{"compound": "rhombohedral Hg6AgF12", "space_group": "R-3", "method": "r2SCAN meta-GGA", "average Bader volume per Ag atom [Å3]": 21.0, "average Bader volume per Hg atom [Å3]": 19.4, "average Bader volume per F atom [Å3]": 13.7}
{"compound": "CsMgI3", "space_group": "P63/mmc", "method": "r2SCAN+rVV10", "average Bader volume per Cs atom [Å3]": 41.4, "average Bader volume per Mg atom [Å3]": 6.4, "average Bader volume per I atom [Å3]": 50.9}
{"compound": "cubic InNi4Ca", "space_group": "F-43m", "method": "r2SCAN meta-GGA", "average Bader volume per Ca atom [Å3]": 11.4, "average Bader volume per Ni atom [Å3]": 13.8, "average Bader volume per In atom [Å3]": 18.2}
{"compound": "monoclinic C5H9LiO2", "space_group": "P2_1/c", "method": "r2SCAN+rVV10", "average Bader volume per Li atom [Å3]": 3.0, "average Bader volume per H atom [Å3]": 7.3, "average Bader volume per C atom [Å3]": 8.1, "average Bader volume per O atom [Å3]": 16.7}
{"compound": "CaBi6V4O20", "space_group": "P-1", "method": "r2SCAN meta-GGA", "average Bader volume per Ca atom [Å3]": 12.2, "average Bader volume per Bi atom [Å3]": 18.8, "average Bader volume per V atom [Å3]": 7.5, "average Bader volume per O atom [Å3]": 15.0}
{"compound": "hexagonal Bi3InZr5", "space_group": "P6_3/mcm", "method": "r2SCAN meta-GGA", "average Bader volume per Zr atom [Å3]": 17.9, "average Bader volume per In atom [Å3]": 24.7, "average Bader volume per Bi atom [Å3]": 31.3}
{"compound": "tetragonal ZrRa2Se4", "space_group": "I4/mmm", "method": "r2SCAN+rVV10", "average Bader volume per Ra atom [Å3]": 32.9, "average Bader volume per Zr atom [Å3]": 12.9, "average Bader volume per Se atom [Å3]": 37.1}
{"compound": "hexagonal In3ZnPt2Y3", "space_group": "P-62m", "method": "r2SCAN meta-GGA", "average Bader volume per Y atom [Å3]": 15.5, "average Bader volume per Pt atom [Å3]": 29.0, "average Bader volume per Zn atom [Å3]": 19.0, "average Bader volume per In atom [Å3]": 23.9}
{"compound": "tetragonal AlPt7Ca2Si3", "space_group": "I-4m2", "method": "r2SCAN meta-GGA", "average Bader volume per Ca atom [Å3]": 12.4, "average Bader volume per Pt atom [Å3]": 22.6, "average Bader volume per Al atom [Å3]": 6.1, "average Bader volume per Si atom [Å3]": 10.9}
{"compound": "tetragonal In2Ti6N", "space_group": "I4/mmm", "method": "r2SCAN meta-GGA", "average Bader volume per Ti atom [Å3]": 13.2, "average Bader volume per In atom [Å3]": 27.0, "average Bader volume per N atom [Å3]": 12.3}
{"compound": "tetragonal AlMnNa2S4", "space_group": "I-4", "method": "r2SCAN meta-GGA", "average Bader volume per Na atom [Å3]": 10.0, "average Bader volume per Mn atom [Å3]": 12.7, "average Bader volume per Al atom [Å3]": 5.2, "average Bader volume per S atom [Å3]": 33.6}
{"compound": "monoclinic Ni3ScAs2", "space_group": "C2/m", "method": "r2SCAN meta-GGA", "average Bader volume per Sc atom [Å3]": 11.1, "average Bader volume per Ni atom [Å3]": 12.2, "average Bader volume per As atom [Å3]": 17.9}